Computed values

compound  space group  case  functional  result
AsHf$_2$PRu$_2$  P-6, No. 174  $\mathrm{Pb_{As}}$ (next to 6 Hf and 3 Ru), on 1 of 6 sublattice sites  LDA  mean density of states in a window of roughly ±0.4 eV centred on E$_F$ 0.495 states/eV per atom
MoSe$_8$TiW$_2$  Pmm2, No. 25  -  rev-vdW-DF2  mean density of states in a window of roughly ±0.4 eV centred on E$_F$ 0.320 states/eV per atom; WMoSe$_4$–WTiSe$_4$ mixing energy (Pmma endmembers as reference) 1.844 meV atom⁻¹
C$_5$NbTa$_4$  C2/m, No. 12  neutral $\mathrm{H_{i}}$, 30-atom host supercell  AM05  mean density of states in a window of roughly ±0.4 eV centred on E$_F$ 0.309 states/eV per atom
GeSi$_3$  C2, No. 5  -  GFN1-xTB (tight binding)  mean density of states in a window of roughly ±0.4 eV centred on E$_F$ 0.198 states/eV per atom
N$_5$Ti$_4$Zr  Immm, No. 71  -  LDA  mean density of states in a window of roughly ±0.4 eV centred on E$_F$ 0.424 states/eV per atom
Ru  Cmcm, No. 63  -  MS2  mean density of states in a window of roughly ±0.4 eV centred on E$_F$ 0.787 states/eV per atom
Al$_3$As$_6$GaIn$_2$  C2/m, No. 12  -  vdW-DF  mean density of states in a window of roughly ±0.4 eV centred on E$_F$ 0.341 states/eV per atom
trigonal Bi$_2$Pt  P31m, No. 157  $\mathrm{Pb_{Bi}}$ (site 3 of 3), dopant: Pb, 16.7%  WC  mean density of states in a window of roughly ±0.4 eV centred on E$_F$ 0.446 states/eV per atom
L12 MnNi3  Pm-3m  neutral Mn vacancy, 32-atom cell  PBE  mean density of states in a window of roughly ±0.4 eV centred on E$_F$ 1.154 states/eV per atom; degree of spin polarisation around E$_F$ -6.29 %; net μ$_{spin}$ per cell 35.19 μB; max. atomic spin moment m$_s$ 3.301 μB
NiSi$_2$  I4/mcm, No. 140  neutral $\mathrm{Ni_{Si}}$, +0.8% biaxial strain in the (001) plane, 24-atom supercell  PBE  mean density of states in a window of roughly ±0.4 eV centred on E$_F$ 0.332 states/eV per atom
Al$_2$Hf$_2$NiTi$_3$Zr  Pm, No. 6  -  LDA  mean density of states in a window of roughly ±0.4 eV centred on E$_F$ 1.030 states/eV per atom; Hf$_3$Ti$_3$NiAl$_2$–Zr$_3$Ti$_3$NiAl$_2$ mixing energy (Amm2 endmembers as reference) 4.253 meV atom⁻¹
CaNi4PbSi2  P-6m2  neutral Pb vacancy, 32-atom cell  PBEsol  mean density of states in a window of roughly ±0.4 eV centred on E$_F$ 0.604 states/eV per atom